Simulation summary

| crystal | space group | case | method | remark | lattice thermal conductivity within one 100 nm grain (a) [W/(m K)] | lattice thermal conductivity within one 100 nm grain (b) [W/(m K)] | lattice thermal conductivity within one 100 nm grain (c) [W/(m K)] |
|---|---|---|---|---|---|---|---|
| K4Be3O5 | C2/c | T = 300 K | DFT-r2SCAN | - | 0.85 | 3.1 | 0.91 |
| MnIn2Se3S | P1 | T = 300 K | r2SCAN+rVV10 | - | 2.1 | 2.2 | 2.7 |
| Sc2SiO5 | I41/amd | at 300 K | DFT-r2SCAN | - | 8.9 | 8.9 | 3.7 |
| RbVO2(IO3)2 | P-1 | at 300 K | DFT-r2SCAN | - | 1.1 | 0.84 | 0.48 |
| LiMnO(AsO4) | P-1 | T = 300 K | r2SCAN+U | - | 4.9 | 5.0 | 5.3 |
| Ni5(SeO3)4Br2 | P-1 | T = 300 K | r2SCAN+U | - | 2.2 | 1.6 | 1.2 |
| CrRhGeO6 | P4_2nm | T = 600 K | r2SCAN+U | - | 9.2 | 9.2 | 11 |
| Ba2AuTe2F2 | P-4m2 | T = 300 K | r2SCAN+rVV10 | metallic, and in good metals electrons carry most of the heat; the lattice part leaves out scattering by electrons, so may be too high | 1.1 | 1.1 | 0.65 |
| ZnVSiO5 | P-1 | at 600 K | r2SCAN+U | - | 2.6 | 2.3 | 2.3 |
| LiPbP3O9 | P-1 | T = 300 K | DFT-r2SCAN | - | 1.8 | 0.96 | 0.81 |
| Ruddlesden–Popper LiLaTiO4 | - | T = 600 K | DFT-r2SCAN | - | 3.5 | 3.5 | 2.4 |
| RbLiSe | P4/nmm | at 300 K | r2SCAN+rVV10 | - | 2.2 | 2.2 | 1.0 |
| PdGeSeS2 | C2/m | T = 300 K | r2SCAN+rVV10 | - | 1.1 | 21 | 0.93 |
| BaTi2F10 | C2/c | T = 300 K | DFT-r2SCAN | - | 1.3 | 0.78 | 1.4 |
| MgO | R-3m | at 300 K | DFT-r2SCAN | - | 20 | 20 | 9.4 |
| ScPSe4 | C2/m | T = 600 K | r2SCAN+rVV10 | - | 1.4 | 0.74 | 0.31 |
| Ce3CuSiS7 | P6_3 | T = 600 K | DFT-r2SCAN | - | 0.86 | 0.86 | 1.1 |
| CuNb2O6 | C2 | T = 300 K | DFT-r2SCAN | - | 1.6 | 2.1 | 2.4 |
| Ga2Al2GeO8 | C2/m | T = 600 K | DFT-r2SCAN | - | 3.7 | 12 | 4.8 |
| MgGa2O4 | P4122 | at 600 K | DFT-r2SCAN | - | 6.2 | 6.2 | 6.8 |
| O3-NaScO2 | R-3m | at 300 K | DFT-r2SCAN | - | 12 | 12 | 4.6 |
| matlockite-type BaIF | P4/nmm | T = 300 K | r2SCAN+rVV10 | - | 2.1 | 2.1 | 1.2 |
| AgNiAlF6 | P-31c | T = 600 K | r2SCAN+U | - | 1.6 | 1.6 | 0.61 |
| NiCrTiS4 | Imma | T = 300 K | DFT-r2SCAN | metallic, and in good metals electrons carry most of the heat; the lattice part leaves out scattering by electrons, so may be too high | 3.7 | 4.4 | 2.8 |